First-principles data

compound	symmetry	method	elastic Debye temperature θD [K]
Mo3ZrB4	Pmm2	PBEsol	711.1
Cd2BN2Cl	C2/c	PBEsol0	252.5